First-principles data

r2SCAN meta-GGA run on monoclinic HfAl4NbC6 [#12] (remark: doubtful: it includes the strain energy of another functional's geometry) finished: energy of mixing from Hf5NbC6 and Al5NbC6 in the C2/m structure = 75.89 meV/atom